At the rev-vdW-DF2 level, diffusion of the Si self-interstitial along the coincidence interface of tetragonal MoSi2(110) with two sheets of graphene (matched at 4:13 surface cells, rotated by 13.9°, graphene strained by 2.1% and 1.8%) (remark: the same calculation in r2SCAN missed its lab check; an idealized interface) shows a migration barrier (along [-111]) of 0.89 eV, a migration barrier (in the plane, perpendicular to [-111]) of 0.89 eV, a migration barrier in the easiest direction minus the bulk's of 0.51 eV and a migration barrier in the easiest direction minus the bulk's, plus the segregation energy of -4.00 eV. According to HSE06 on r2SCAN geometries, a Zn atom (bonded to 4 O; 2.74 Å from the defect) at an O vacancy holding one H (charge -1; as H on metal; the missing O was bonded to 2 In and 2 Zn; nearest metals In at 2.0 Å, Zn at 2.0 Å, In at 2.5 Å, Zn at 2.8 Å and Ga at 3.6 Å) in non-crystalline InGaZnO4 (remark: such values missed their lab check; a learned potential made the glass; it may ionize in a larger cell; metals trap two of the electrons, and in HSE06 such forms are almost never as stable as charge +1) has a quadrupole coupling C_Q of ⁶⁷Zn of 26.9 MHz. According to one-shot HSE06 on r2SCAN+rVV10 orbitals and geometries, an unsupported slab model of β-Ga2O3(-201) built from 6 cation layers of the C2/m crystal (indexing cell 12.2 × 3.0 × 5.8 Å, surface cell 2×1, NH3 coverage per face: 1 per 45 Å²) (remark: this method missed its lab check; sensitive to the arrangement of H; the k-mesh can miss a band edge) has an ionisation energy (from the bulk band edge, face with the higher vacuum level) of 6.26 eV and an ionisation energy (from the bulk band edge, face with the lower vacuum level) of 6.21 eV. At the harmonic transition-state theory on RPBE//rev-vdW-DF2 level, the reaction WCl5* → WCl4* + Cl* on Si-terminated tetragonal WSi2(112) (remark: a reactant or product has no intact minimum; further bonds break past the saddle) shows a log10 of the forward rate constant in s⁻¹ (200 °C) of 13.0, a log10 of the forward rate constant in s⁻¹ (300 °C) of 13.1, a log10 of the forward rate constant in s⁻¹ (400 °C) of 13.1 and a log10 of the reaction probability per collision from the gas (300 °C) of 0.0. According to r²SCAN, a free-standing 0.94 nm diameter [111] nanowire of W in Im-3m (12 atoms per repeat) has a mean change in bond length on relaxing from the ideal cut of -2.5 % and a largest distance between nuclei across the wire of 7.4 Å. At the r2SCAN+rVV10 level, the reaction GeCl4(g) → GeCl3* + Cl* (dissociative adsorption) at two bonded surface atoms (bare Si and bare Si) on otherwise H-covered Si(110) (1.25 nm² cell) shows a length of the new Ge-Si bond in the product of 2.46 Å and a length of the new Cl-Si bond in the product of 2.08 Å. At the r2SCAN+rVV10 level, GaN in the flat-layer P6_3/mmc-type hexagonal structure (planarity imposed), with Mg on 4.17% and Si on 4.17% of cation sites (unstressed, disorder represented by a single Ga44Mg2Si2N48 quasirandom cell) (remark: not checked against measurements) shows an energy relative to the wurtzite phase of 475.2 meV per formula unit. According to PBEsol ΔSCF on r2SCAN+rVV10 geometries, a C atom (bonded to 3 H and C) of intact adsorbed acetic acid on amorphous HfO2 with 6.7 OH per nm² (coverage 0.84 per nm²) (remark: its lab check passed, but had no case like this; one small patch, and a learned potential made the glass) has a core-level C 1s binding energy (from the vacuum level of the adsorbate-free surface, calibrated to one measured line) of 290.59 eV.